Simulation summary

According to r2SCAN with HSE06's shift, a-Ga17Ge45Te12Se26 (remark: a learned potential made the glass) has a n(1550 nm) of 4.104.
At the r2SCAN with HSE06's shift level, a-Ge30Se29S41 (remark: a learned potential made the glass) shows a n(1550 nm) of 2.181.
According to DFT (r2SCAN), a-Ge10Sb48Te27Se15 (remark: a learned potential made the glass) has a low-frequency dielectric constant of 41.3.
According to r2SCAN+rVV10, a-(Al2O3)0.366(ZrO2)0.473(La2O3)0.16 (remark: a learned potential made the glass) has a mass per unit volume of 4.728 g/cm^3, a tensile modulus of 116 GPa, an average coordination number of the cations of 5.61, an avg. bond length of 2.101 Å and a formation energy relative to the pure elements of -3.49 eV atom⁻¹.
At the hybrid DFT (HSE06) level, a-(SiO2)0.788(Ta2O5)0.127(La2O3)0.085 (remark: a learned potential made the glass) shows a calculated gap with tail states of 5.22 eV.
According to r2SCAN with HSE06's shift, amorphous As29Ge16Si13Te42 (remark: a learned potential made the glass) has a n(1550 nm) of 3.811.
According to r2SCAN+rVV10, a-Al0.59Si0.22La0.19O0.644N0.644 (remark: a learned potential made the glass) has a mass per unit volume of 3.893 g/cm^3, a tensile modulus of 143 GPa, an average coordination number of the cations of 4.59, an avg. bond length of 2.013 Å and a formation energy relative to the pure elements of -2.29 eV atom⁻¹.
At the DFT (r2SCAN) level, amorphous Hf31Zr31Al25Si13 oxynitride with 28% N (remark: a learned potential made the glass) shows a low-frequency dielectric constant of 18.5.
According to DFT (r2SCAN), a-(SiO2)0.86(MgO)0.14 (remark: a learned potential made the glass) has a low-frequency dielectric constant of 4.46.
According to r2SCAN with HSE06's shift, a-(Al2O3)0.305(ZrO2)0.473(Ta2O5)0.221 (remark: a learned potential made the glass) has a calculated band gap energy by the Tauc method of 5.05 eV and a n(633 nm) of 1.983.
According to r2SCAN+rVV10, a-(HfO2)0.358(Ta2O5)0.179(La2O3)0.146(TeO2)0.318 (remark: a learned potential made the glass) has a mass per unit volume of 7.122 g/cm^3, a tensile modulus of 74.7 GPa, an average coordination number of the cations of 5.80, an avg. bond length of 2.146 Å and a formation energy relative to the pure elements of -2.93 eV atom⁻¹.
At the a learned potential level, amorphous Ge24Si12Se64 shows a density (d) of 3.780 g/cm^3, a total atom concentration of 31.91 atoms/nm³ and a ⟨r⟩ of 2.708.